First-principles data

| Formula | Space group | Method | Result |
|---|---|---|---|
| La2Pd6Si | Immm | r2SCAN | La-5d N(E_F) per eV per La atom 0.26; La-4f N(E_F) per eV per La atom 0.033; Pd-4d N(E_F) per eV per Pd atom 0.12; Si-3p N(E_F) per eV per Si atom 0.30 |
| Sc2MgGaN | P4/mmm | r2SCAN | electric field gradient V_zz at Sc -7.84 ×10²¹ V/m²; asymmetry parameter of the electric field gradient at Sc 0.18; Sc quadrupolar coupling magnitude 41.7 MHz; highest pure quadrupole resonance frequency of scandium 8.91 MHz; electric field gradient V_zz at Mg -3.04 ×10²¹ V/m²; asymmetry parameter of the electric field gradient at Mg 0.00 |
| BaTi4Te8 (barium titanium telluride) | R-3m | r2SCAN | T_MFA 325 K; Weiss temperature 324 K |
| Ir3Si5 (iridium silicide) | P21/c | r2SCAN | occupation n_5d per Ir atom 8.1; centre of gravity of the occupied Ir 5d states with respect to the top of the valence band -3.92 eV; occupation n_3p per Si atom 2.7; centre of gravity of the occupied Si 3p states with respect to the top of the valence band -4.69 eV |
| ClCsCu3O10V2Zn2 | C2 | HSE06 | calculated E_gap 3.21 eV |
| BrGd3O8Si2 | Ima2 | r2SCAN | shortest Si–O bond length 1.61 Å; shortest Gd–O bond length 2.25 Å; shortest Gd–Br bond length 2.91 Å |
| intermetallic Au2Sn | Pnma | r2SCAN | V/N 20.8 A^3/atom |
| KLiSO4 (lithium potassium sulphate) | P63 | HSE06 | calculated minimum direct band gap 7.36 eV; calculated E_gap with SO coupling 7.28 eV |